First-principles data

## rhombohedral MnInO<sub>3</sub> (R3)
r2SCAN+U results
formation energy: -1.93 eV per atom

## orthorhombic Cs<sub>2</sub>HfSe<sub>3</sub> (Cmcm), without spin polarization
PBE results
formation energy: -1.39 eV per atom